DFT results

[r²SCAN] In4GaBi (space group P4/mmm): spectral extent of optical hyperbolicity = 0.00 eV, average interband ε₂ between 800 and 2500 nm = 77
[r²SCAN] ScTi3Rh12 (space group P4/mmm): spectral extent of optical hyperbolicity = 0.00 eV, average interband ε₂ between 800 and 2500 nm = 50
[r²SCAN] Ni3Zn2Si (space group Cmmm): spectral extent of optical hyperbolicity = 0.00 eV, average interband ε₂ between 800 and 2500 nm = 18
[r²SCAN] NbV3C2As2 (space group P3m1): spectral extent of optical hyperbolicity = 0.00 eV, average interband ε₂ between 800 and 2500 nm = 41
[r²SCAN] CaPtSi (space group P21/c): spectral extent of optical hyperbolicity = 0.00 eV, average interband ε₂ between 800 and 2500 nm = 25
[r²SCAN] BaIrAl2 (space group Cmcm): spectral extent of optical hyperbolicity = 0.00 eV, average interband ε₂ between 800 and 2500 nm = 33
[r²SCAN] PdPtSi (space group Pnma): spectral extent of optical hyperbolicity = 0.00 eV, average interband ε₂ between 800 and 2500 nm = 30
[r2SCAN+rVV10] Fr3TlAs (space group Cmcm): spectral extent of optical hyperbolicity = 0.34 eV, average interband ε₂ between 800 and 2500 nm = 5.4